Calculated properties

Formula & Space group & Case & Theory & Remark & Result \\
\hline
Po3Bi2 & R-3m & sheet, 1 layer & HSE06+D3(BJ) & - & E$_{vac}$ − E$_{VBM}$ 5.18 eV \\
Ta$_3$W$_3$B$_4$ (tantalum tungsten boride) & C2 & neutral v$_{B}$ center (site 2 of 3), simulation box of 30 atoms & DFT (r2SCAN) & - & average DOS within approximately ±0.4 eV of the Fermi level 0.281 states/eV per atom \\
La$_3$CePt$_{16}$In$_4$ intermetallic & P$\bar{4}$3m & - & r²SCAN+rVV10 & - & ΔH$_f$ -0.88 eV atom⁻¹ \\
CoNi$_3$Cu$_6$ intermetallic & C2 & - & DFT-PBEsol & - & ΔH$_f$ 0.04 eV atom⁻¹ \\
Ta$_3$Sn intermetallic & Pm$\bar{3}$n & Mn$_{Sn}$ center, site fraction 1/8 & DFT (r2SCAN) & - & ΔE$_{sub}$ 0.96 eV \\
Al$_2$SiO$_5$ & Pnnm & Bi$_{Si}$ center, site fraction 1/4 & AM05 & doubtful & net magnetic moment of the simulation cell (spin only) 0.500 μB; largest local spin magnetic moment μ$_{spin}$ 0.117 μB \\
Fr$_2$LuAgBr$_6$ (francium lutetium silver bromide) & I4/mmm & I$_{Br}$ center, site fraction 1/18 & hybrid DFT (HSE06) & - & theoretical widest band gap in the vicinity of the Fermi level 4.088 eV; theoretical HOMO-LUMO gap 4.088 eV \\
In$_3$Te (indium telluride) & R$\bar{3}$m & - & HSE03+SOC & - & theoretical E$_{gap}$ 0.00 eV \\
tristrontium dibismuthide & R$\bar{3}$ & Te$_{Bi}$ center, x_Te = 16.7% & optB88-vdW & - & theoretical HOMO-LUMO gap 0.000 eV \\
Fe$_2$Ge (iron germanide) & P$\bar{6}$2m & (10$\bar{1}$0) slab, slab thickness = 5.7 Å & PBEsol+DMFT & - & maximum dynamically screened moment of a d shell in the paramagnetic state 2.330 μB; largest equal-time local magnetic moment of any d shell 2.609 μB \\
Ba$_4$Mg$_3$Ag intermetallic & P4/mmm & - & DFT-PBEsol & without LO-TO splitting & top zone-centre optical mode 160 cm-1 \\
FeCo$_5$ intermetallic & P$\bar{6}$2m & Ru$_{Fe}$ center, site fraction 1/6 & BEEF-vdW & doubtful & net magnetic moment of the simulation cell (spin only) 61.44 μB \\
hcp nickel & P6$_3$/mmc & Au$_{Ni}$ center, site fraction 1/36 & r²SCAN-L & - & average DOS within approximately ±0.4 eV of the Fermi level 1.536 states/eV per atom; spin polarization P close to the Fermi level -74.53 %; largest local spin magnetic moment μ$_{spin}$ 0.683 μB \\
IrNiSi (iridium nickel silicide) & F$\bar{4}$3m & (1 1 0) slab, slab thickness = 15.4 Å & BLYP & - & average DOS within approximately ±0.2 eV of the Fermi level 0.541 states/eV per atom \\
Ca4Mg & I4/m & neutral Mg vacancy, 25-atom cell & DFT-PBEsol & - & average DOS within approximately ±0.4 eV of the Fermi level 1.212 states/eV per atom \\
ordered LaCsSe$_{0.25}$S$_{0.75}$Te & R3m & - & PET-OMAD-S (machine-learned potential) & - & polycrystalline shear modulus in the Voigt-Reuss-Hill approximation 14.74 GPa; VRH-averaged elastic modulus E 37.94 GPa; elastic stiffness c11 48.21 GPa; elastic stiffness c12 18.71 GPa; elastic stiffness c13 19.68 GPa; elastic stiffness c33 55.37 GPa \\